{"compound": "amorphous Ga-Zn mixed oxide with a molar Ga-to-Zn ratio of 1:5", "system": "H atom (neighbours Zn at 1.78 Å (which has 3 O), Zn at 1.83 Å (3 O), Zn at 1.93 Å (3 O); nearest O at 2.91 and 2.98 Å) at an O vacancy holding one H (charge +1; as H on metal; the missing O was bonded to 4 Zn; nearest metals Zn at 1.8 Å, Zn at 1.9 Å, Zn at 1.9 Å, Zn at 2.7 Å and Ga at 3.8 Å)", "method": "HSE06 on r²SCAN geometries", "remark": "such values missed their lab check, which had only other elements; a learned potential made the glass", "²H quadrupolar coupling constant (C_Q) [MHz]": -0.039, "asymmetry parameter of the nuclear quadrupole interaction": 0.25}
{"compound": "amorphous InGaZnO₄ cooled from the melt at 3 K/ps", "system": "H atom (neighbours Ga at 1.61 Å (which has 3 O), In at 1.99 Å (5 O); nearest O at 2.52 and 2.74 Å) at an O vacancy holding one H (charge +1; as H on metal; the missing O was bonded to 2 In and 1 Ga; nearest metals Ga at 1.8 Å, In at 2.0 Å, In at 2.4 Å, Zn at 3.2 Å and Zn at 3.3 Å)", "method": "r2SCAN meta-GGA", "remark": "such values missed their lab check, which had only other elements; a learned potential made the glass", "²H quadrupolar coupling constant (C_Q) [MHz]": 0.074, "asymmetry parameter of the nuclear quadrupole interaction": 0.36}